Calculated properties

compound & space group & method & remark & result \\
\hline
HfTi2Se6 & P-31m & hybrid DFT (HSE06) & - & calculated minimum direct energy gap 0.96 eV; calculated band gap with SOC 0.16 eV; calculated min. direct gap (incl. SOC) 0.75 eV \\
C18H18ClNO & P-1 & hybrid DFT (HSE06) & - & calculated minimum direct energy gap 3.86 eV; calculated band gap with SOC 3.84 eV \\
Zn2AuInS4 & I-42m & hybrid DFT (HSE06) & - & calculated minimum direct energy gap 1.59 eV; calculated band gap with SOC 1.51 eV; calculated min. direct gap (incl. SOC) 1.51 eV \\
ZrSi$_{2}$O$_{6}$ & C2/c & hybrid DFT (HSE06) & - & calculated minimum direct energy gap 6.88 eV; calculated band gap with SOC 6.79 eV \\
Sr5Bi2OS & P4/mmm & hybrid DFT (HSE06) & - & calculated minimum direct energy gap 1.47 eV; calculated band gap with SOC 0.90 eV; calculated min. direct gap (incl. SOC) 0.90 eV \\
ScTiV$_{2}$O$_{6}$ & R3 & hybrid DFT (HSE06) & - & calculated minimum direct energy gap 1.47 eV \\
Ba$_{3}$MnU$_{2}$S$_{9}$ & P$\bar{3}$m1 & r2SCAN+rVV10 & - & calculated minimum direct energy gap 0.96 eV; calculated band gap with SOC 0.92 eV \\
K2EuNb2O7 & I4/mmm & hybrid DFT (HSE06) & - & calculated minimum direct energy gap 0.30 eV \\
CsLiHgS$_{2}$ & Cmme & hybrid DFT (HSE06) & - & calculated minimum direct energy gap 3.73 eV; calculated band gap with SOC 3.27 eV; calculated min. direct gap (incl. SOC) 3.52 eV \\
Rb$_{2}$MnI$_{4}$ & P2$_{1}$/m & r2SCAN+U+rVV10 & - & calculated minimum direct energy gap 3.82 eV; calculated band gap with SOC 3.61 eV \\
Mn(SO$_{4}$)$_{2}$ & C2/m & hybrid DFT (HSE06) & - & calculated minimum direct energy gap 3.18 eV \\
Ce$_{2}$ZrGeN$_{5}$ & Cmc2$_{1}$ & hybrid DFT (HSE06) & - & calculated minimum direct energy gap 0.46 eV \\
La$_{3}$Y$_{5}$O$_{12}$ & P1 & hybrid DFT (HSE06) & - & calculated minimum direct energy gap 5.15 eV; calculated band gap with SOC 5.02 eV \\
RbKCuAs & P2$_{1}$/m & hybrid DFT (HSE06) & - & calculated minimum direct energy gap 1.86 eV; calculated band gap with SOC 1.86 eV \\
Rb$_{4}$P$_{2}$S$_{6}$·6H$_{2}$O & P2$_{1}$/c & DFT (r2SCAN) & - & calculated minimum direct energy gap 3.85 eV \\
Tl$_{2}$PaPuSe$_{4}$ & P2/m & hybrid DFT (HSE06) & - & calculated minimum direct energy gap 0.30 eV \\
C$_{10}$H$_{18}$N$_{2}$O$_{8}$Zn & P2$_{1}$/c & r2SCAN+rVV10 & - & calculated minimum direct energy gap 3.38 eV \\
K$_{3}$CeU$_{3}$S$_{8}$ & R$\bar{3}$m & hybrid DFT (HSE06) & - & calculated minimum direct energy gap 0.26 eV \\
BaAmVO4 & I4mm & hybrid DFT (HSE06) & - & calculated minimum direct energy gap 0.84 eV \\
Rb$_{2}$NaTiCl$_{6}$ & C2/m & hybrid DFT (HSE06) & - & calculated minimum direct energy gap 2.84 eV \\
RbLuGeSe3 & P21/m & r2SCAN+rVV10 & - & calculated minimum direct energy gap 1.27 eV \\
Na3ErTm2S6 & C2/m & DFT (r2SCAN) & 4f levels left out & calculated minimum direct energy gap 3.13 eV \\
RbPaCl$_{5}$ & C2/c & hybrid DFT (HSE06) & - & calculated minimum direct energy gap 3.29 eV \\
BeHCl & Cmc21 & r2SCAN+rVV10 & - & calculated minimum direct energy gap 6.31 eV \\
Ag$_{2}$CuAlF$_{6}$ & C2/m & hybrid DFT (HSE06) & - & calculated minimum direct energy gap 3.07 eV; calculated band gap with SOC 3.01 eV \\
SmV$_{2}$O$_{6}$(IO$_{3}$) & Pbcm & DFT (r2SCAN) & 4f levels left out & calculated minimum direct energy gap 2.78 eV; calculated band gap with SOC 2.74 eV; calculated min. direct gap (incl. SOC) 2.78 eV \\
Cd$_{2}$RhO$_{4}$ & Pbam & hybrid DFT (HSE06) & - & calculated minimum direct energy gap 1.11 eV \\
LiBa3TcO6 & C2/c & hybrid DFT (HSE06) & - & calculated minimum direct energy gap 1.46 eV \\
LiErW$_{2}$O$_{8}$ & P2/c & hybrid DFT (HSE06) & 4f levels left out & calculated minimum direct energy gap 5.24 eV; calculated band gap with SOC 5.06 eV; calculated min. direct gap (incl. SOC) 5.20 eV \\
C13H4F5N & P-1 & hybrid DFT (HSE06) & - & calculated minimum direct energy gap 2.57 eV; calculated band gap with SOC 2.57 eV \\
PtRbTeO6 & P312, No. 149 & hybrid DFT (HSE06) & - & calculated minimum direct energy gap 1.17 eV \\
AsTeS$_{3}$ & P2$_{1}$/c & r2SCAN+rVV10 & - & calculated minimum direct energy gap 0.21 eV; calculated band gap with SOC 0.22 eV \\